orthorhombic CsF6V2 (space group Imma) / r²SCAN / total magnetic moment per atom: 0.56 Bohr magnetons per atom
triclinic FeHg2O6W (space group P-1), double counting: following, kelvin: 600 / PBEsol+DMFT at 600 K / relative DMFT spectral weight of the magnetic ions at the poorer gap edge (taken as 0 for no gap or a gap set by a wide band): 5 %
rhombohedral Ca2Na13P3U2 (space group R-3m), compare: mixture / GGA-PBE / Eg (PBE): 0.00 eV
AgBiTe2 (space group R-3m) / rev-vdW-DF2 / crystal density: 8.11 g/cm³ / decomposition energy ΔEd (compound minus competing phases): 7 meV/atom [measured: AgBiTe2 (room-temperature phase, hexagonal): density = 8.3 g/cm³ (298 K, not thermodynamically stable, X-ray)]
Cr2V3O6 (space group C2/m) / r²SCAN+U / calculated direct band gap: 1.03 eV
orthorhombic As2Rb2Sn (space group Ibam) / HSEsol / enthalpy of formation: -0.48 eV/atom
tetragonal AgInSe4Sn (space group I-4) / r²SCAN+rVV10 / total magnetic moment per atom: 0.00 Bohr magnetons per atom
cubic Ru2SnZr (space group Fm-3m) / r²SCAN / shear elastic modulus: 115 GPa / modulus of elasticity: 291 GPa
tetragonal B4CeOs4 (space group P4_2/n) / r²SCAN / V/N: 12.7 Å^3/atom
monoclinic Bi2Sr (space group P2_1/m) / r²SCAN+rVV10 / V/N: 33.8 Å^3/atom
LuTaO4 (space group P21) / HSE / calculated direct band gap: 5.37 eV
orthorhombic Cu8K3S8 (space group Imm2) / r²SCAN / total magnetic moment per atom: 0.00 Bohr magnetons per atom